formula	symmetry	method	remark	cell volume per atom [Å³/atom]
CdZn3SSe3	Cm	PET-OMat-S (machine-learned potential)	-	24.2
tetragonal Ti₄FeCu₃	P4/mmm	DFT-r2SCAN	doubtful	14.1